DFT results

K2Ta2O5 (P42/mmc)
functional: r²SCAN
bulk modulus K: 176 GPa

BiHfVO6 (P2_12_12)
functional: r²SCAN
bulk modulus K: 102 GPa

LaCuSi3 (I4mm)
functional: GGA-PBEsol
bulk modulus K: 104 GPa

Zr2Ir (I4/mcm)
functional: r²SCAN
bulk modulus K: 140 GPa

ordered Mg2.75Hg0.25As2 (Cc)
functional: r²SCAN+rVV10
bulk modulus K: 55 GPa

Sc2SCl2 (P-3m1)
functional: r²SCAN
bulk modulus K: 26 GPa

Ga2Te5 (P4/nnc)
functional: r²SCAN+rVV10
bulk modulus K: 25 GPa

Cu3Ge2Sb (P6_3/mmc)
functional: r²SCAN
bulk modulus K: 100 GPa

Cs4TiO4 (P-1)
functional: r²SCAN
bulk modulus K: 27 GPa

YCuO2 (P2/c)
functional: r²SCAN
bulk modulus K: 129 GPa

CsPbSb (P63mc)
functional: r²SCAN+rVV10
bulk modulus K: 22 GPa

WRuOs6 (P-6m2)
functional: r²SCAN
bulk modulus K: 400 GPa

ScRhAl2 (Cmcm)
functional: GGA-PBEsol
bulk modulus K: 118 GPa

Al2O3 (Cm)
functional: r²SCAN
bulk modulus K: 151 GPa
experiment: Al2O3 (phase not stated): bulk modulus = 251.2 GPa (adiabatic)

TaCo4Ga3 (P4/mmm)
functional: r²SCAN
bulk modulus K: 184 GPa

cubic NaWO3
functional: r²SCAN
bulk modulus K: 231 GPa

Cu9Cd3SnAs3S13 (R3)
functional: r²SCAN
bulk modulus K: 65 GPa

B3ON2F (Pnma)
functional: r²SCAN+rVV10
bulk modulus K: 52 GPa

Lu2Sc3Ge3 (P63/mcm)
functional: GGA-PBEsol
bulk modulus K: 85 GPa

Zr2MoN2 (I4/mmm)
functional: GGA-PBEsol
bulk modulus K: 250 GPa

MoTeO2F6 (Cm)
functional: r²SCAN+rVV10
bulk modulus K: 25 GPa

Mn3FeRh6 (Cm)
functional: r²SCAN
bulk modulus K: 190 GPa

DyZnGa (P-6m2)
functional: r²SCAN
bulk modulus K: 83 GPa

ordered K0.5Na0.5InO2 (R-3m)
functional: r²SCAN
bulk modulus K: 103 GPa

LiBa2C3F (P4/mbm)
functional: r²SCAN
bulk modulus K: 64 GPa

ZnPt2Te2 (R-3m)
functional: r²SCAN+rVV10
bulk modulus K: 76 GPa

ordered Ga0.75Al0.25 (Cm)
functional: r²SCAN
bulk modulus K: 66 GPa

SnNb3O8 (Pmmm)
functional: r²SCAN
bulk modulus K: 235 GPa

LaMoO4 (C2/c)
functional: r²SCAN+U
bulk modulus K: 131 GPa

KNbTe2 (R3m)
functional: r²SCAN+rVV10
bulk modulus K: 50 GPa

Be7B (Fm-3m)
functional: GGA-PBEsol
bulk modulus K: 133 GPa

KBaCu2Sb2 (P2_1/c)
functional: r²SCAN+rVV10
bulk modulus K: 44 GPa